Q: What does rev-vdW-DF2 give for XeF2/Ru(0001), clean surface (coverage 0.99 per nm², reacted: split into Xe (on Ru) and 2 × F (on Ru), 2 Xe-F bonds opened)?
A: The shortest adsorbate–surface Xe–Ru distance is 2.95 Å.